Calculated properties

According to BEEF-vdW, Cu3Mo4 in Fmmm (remark: doubtful: it includes the strain energy of another functional's geometry) has a formation energy from the elements of 0.3 eV/atom.